Computed values

1. ZnP2S4 (Cc): DFT-r2SCAN heat of formation -0.35 eV/atom
2. LaLiO2 (P4/nmm): r2SCAN+rVV10 heat of formation -2.85 eV/atom
3. SnCdTeO6 (P312): DFT-HSE06 heat of formation -1.26 eV/atom
4. AgBa2TlTe4 (I-42m): DFT-r2SCAN heat of formation -1.08 eV/atom
5. PtGeS (Pca21): r2SCAN+rVV10 heat of formation -0.69 eV/atom
6. Li2Si6O13 (Cc): r2SCAN+rVV10 heat of formation -2.94 eV/atom
7. MgB2O4 (R-3): DFT-r2SCAN heat of formation -2.66 eV/atom
8. ZrGe2O6 (R3), no spin: r2SCAN+rVV10 heat of formation -2.41 eV/atom